RPBE-D3//r2SCAN+rVV10 run on RuCpEt(CO)2 adsorbed on amorphous Si3N4 with 4.3 NH2 and 4.3 NH per nm², coverage 0.86 per nm², reacted: 1 of its C on 1 N, 1 of its O on 1 Si, inserted into a surface bond, and in the surface 1 Si-N bond opened (remark: not checked against measurements; one small patch, and a learned potential made the glass; the surface is metastable, as it has a lower form; other products may be lower) finished: reactive adsorption energy from the gas (negative if exothermic) = -0.65 eV
LAK ΔSCF on r2SCAN geometries run on low-density amorphous structure of InGaZnO4 at 4.75 grams per cubic centimetre, O atom (neighbours Ga at 1.77 Å (which has 4 O), Zn at 2.03 Å (4 O), In at 2.14 Å (5 O)), defect-free, melt-quenched sample 3 (remark: not checked against measurements; a learned potential made the glass) finished: core-level O 1s binding-energy shift (relative to its element's mean in the defect-free film) = -0.06 eV
DFT-PBEsol run on Re2Al (I4/mmm), off-center C on Re's site (remark: not checked against measurements) finished: formation energy relative to that of C's most stable site (extreme Re-rich limit, where a native defect costs no energy) = 1.71 eV, formation energy relative to that of C's most stable site (extreme Al-rich limit, where a native defect costs no energy) = 0.79 eV, formation energy relative to that of C's most stable site (chemical potentials midway between their two extremes) = 1.25 eV
r2SCAN+rVV10//rev-vdW-DF2 run on reaction Al(CH3CH(CH2)CH3)3* → Al(CH3CH(CH2)CH3)2* + CH3CH(CH2)CH3* on Al/Ni-terminated NiAl(110) precovered with 3.0 (Cp) per nm², simulation cell of 1.64 nm² in the surface plane (remark: the same calculation in rev-vdW-DF2 missed its lab check on clean surfaces' barriers; the barrier may be too high, as the path starts above the reactants' lowest state; the saddle has no imaginary mode on a rigid slab) finished: energy of the transition state relative to the gas-phase reactant = 0.68 eV